First-principles data

formula  space group  system  theory  remark  result
gallium arsenide (GaAs)  F-43m  copper interstitial at the As-core 30-degree Shockley partial, Burgers vector 1/6⟨112⟩, line along ⟨110⟩, glide plane (111), core structure: glide set, with its core atoms paired along the line, one defect per 16.0 Å of line  dielectric-dependent r2SCAN hybrid on r2SCAN geometries  the same calculation in r2SCAN missed its lab check in Si; includes the potential of a charged line, which depends on the cell  segregation energy from the bulk (charge state +1) to the dislocation core (charge state -1), Fermi level at mid-gap, sign chosen so that positive means attraction 1.33 eV
silicon (Si)  Fd-3m  substitutional Te on the Si site at the 30° Shockley partial dislocation, Burgers vector 1/6⟨112⟩, line along ⟨110⟩, glide plane (111), core structure: glide set, with its core atoms paired along the line, one defect per 15.4 Å of line  HSE06 on r2SCAN geometries  the same calculation in r2SCAN missed its lab check  segregation energy from the bulk (charge state +2) to the dislocation core (charge state +1), Fermi level at mid-gap, sign chosen so that positive means attraction 0.41 eV; defect–dislocation interaction energy at defect charge q = +2, with attraction counted as positive 0.27 eV; defect–dislocation interaction energy at defect charge q = +1, with attraction counted as positive 0.60 eV; defect–dislocation interaction energy at defect charge q = 0, with attraction counted as positive 1.01 eV
molybdenum (Mo)  Im-3m  S_i at the pure edge dislocation, b = (1/2)⟨111⟩,, b = 1/2⟨111⟩, ξ ∥ ⟨112⟩, (110) glide plane, defect repeated periodically every 7.7 Å along the line  PBEsol  the same calculation in r2SCAN missed its lab check in other metals  E<sub>b</sub> to the dislocation, positive if attractive 4.68 eV
indium phosphide (InP)  F-43m  Be_In at the In core of the 30° Shockley partial dislocation, Burgers vector 1/6⟨112⟩, line along ⟨110⟩, glide plane (111), core structure: glide set, with its core atoms paired along the line, one defect per 16.7 Å of line  dielectric-dependent r2SCAN hybrid on r2SCAN geometries  the same calculation in r2SCAN missed its lab check in Si; includes the potential of a charged line, which depends on the cell  binding energy of the defect to the dislocation, positive for attraction, Fermi level 65% of the way from VBM to CBM, charge state +1 at the core vs -1 in the bulk 0.69 eV